## β-Ga2O3 (C2/m), Se on O's site, on the O site with 4 Ga neighbours at a mean 2.01 Å, net spin 0 μB at charge +4 and 1 μB at charge +3, in a metastable form at charge +3
DD-r2SCAN results
remark: it has rearranged away from the named sites; one charge is never the lowest (negative U); an unsure charge correction; from an extrapolated curve; such values missed their lab check
lattice relaxation energy in charge state +3, starting from the relaxed structure of charge state +4: 2.38 eV
Huang-Rhys parameter for charge state +3, from the relaxed geometry of charge state +4: 58

## InGaZnO$_4$ (No. 10), pair made of Al on the Zn site and a Zn vacancy, ordered-cation model, N↑ − N↓ equivalent to 1 μB at q = +2 and 0 μB at q = +1
r²SCAN results
remark: one charge is never the lowest (negative U); from an extrapolated curve; such values missed their lab check
lattice relaxation energy in charge state +2, starting from the relaxed structure of charge state +1: 1.00 eV
Huang-Rhys parameter for charge state +2, from the relaxed geometry of charge state +1: 32

## diamond cubic Si (Fd-3m), Ga on Si's site next to interstitial Cr, net spin 4 μB at charge +1 and 5 μB at charge 0
r²SCAN results
remark: such values missed their lab check
lattice relaxation energy in charge state +1, starting from the relaxed structure of charge state 0: 0.05 eV
Huang-Rhys parameter for charge state +1, from the relaxed geometry of charge state 0: 2.4
effective phonon energy ħΩ in charge state +1, along the +1/0 configuration coordinate: 20 meV
lattice relaxation energy in charge state 0, starting from the relaxed structure of charge state +1: 0.06 eV
Huang-Rhys parameter for charge state 0, from the relaxed geometry of charge state +1: 2.6
effective phonon energy ħΩ in charge state 0, along the +1/0 configuration coordinate: 21 meV

## HfSiO$_4$ (No. 141), N on the O site, net spin moment: 2 μB for charge +3, 1 μB for charge +2, metastable defect configuration for charge +2
HISS results
remark: one charge is never the lowest (negative U); the same atoms are lower as another defect; the spin is unsure; such values missed their lab check
lattice relaxation energy in charge state +3, starting from the relaxed structure of charge state +2: 1.81 eV
Huang-Rhys parameter for charge state +3, from the relaxed geometry of charge state +2: 63
effective phonon energy ħΩ in charge state +3, along the +3/+2 configuration coordinate: 25 meV
lattice relaxation energy in charge state +2, starting from the relaxed structure of charge state +3: 2.14 eV
Huang-Rhys parameter for charge state +2, from the relaxed geometry of charge state +3: 51
effective phonon energy ħΩ in charge state +2, along the +3/+2 configuration coordinate: 39 meV